diamond cubic Si (Fd$\bar{3}$m, cubic), substitutional manganese dopant (MnSi), charge -1, spin 2, about Cs symmetry, nucleus: Si with 3 Si at 2.32 to 2.36 Å and 1 Mn at 2.43 Å, 2.43 Å from the atom with the most spin, mean of 2 alike
functional: PBEsol on HSE06 geometries
remark: may be spin-contaminated; the isotropic part lacks core polarization
isotropic ²⁹Si hyperfine coupling a: 20.1 MHz
axial ²⁹Si hyperfine coupling b (A∥ = a + 2b): 0.55 MHz

amorphous In-Ga-Zn oxide (In:Ga:Zn = 1:2:1), O atom (bonded to 1 In, 2 Ga and 1 Zn; 2.98 Å from the defect) at interstitial H (charge -1; as a hydroxyl; nearest metals Zn at 2.3 Å, Zn at 2.4 Å, Ga at 2.5 Å, In at 2.7 Å and In at 3.0 Å)
functional: r2SCAN
remark: such values missed their lab check; a learned potential made the glass; metals trap two of the electrons, and in HSE06 such forms are almost never as stable as charge +1
quadrupole coupling C_Q of ¹⁷O: 3.84 MHz
field-gradient asymmetry η: 0.70